First-principles data

| compound | space group | method | plasma frequency ω_p [eV] | v_F,rms [×10⁵ m/s] | λ × ρ_0 [×10⁻¹⁶ Ω m²] | lowest plasma frequency ω_p [eV] | Drude plasma energy (maximum over directions) [eV] | figure of merit ρλ along the optimal transport axis [×10⁻¹⁶ Ω m²] |
|---|---|---|---|---|---|---|---|---|
| Sc3Rh2Si3 | Cmcm | r2SCAN meta-GGA | 2.32 | 2.74 | 26.7 | 1.77 | 2.89 | 17.8 |
| Rh6Mn5Ti | Cmmm, no. 65 | r2SCAN meta-GGA | 3.99 | 3.94 | 14.5 | 3.96 | 4.04 | 14.2 |
| In3MgLa3 | C2/m, no. 12 | r2SCAN meta-GGA | 1.58 | 2.17 | 48.1 | 1.20 | 1.88 | 37.5 |
| Ca12MgAg5 | Immm | r2SCAN meta-GGA | 2.67 | 3.20 | 24.3 | 2.55 | 2.81 | 23.1 |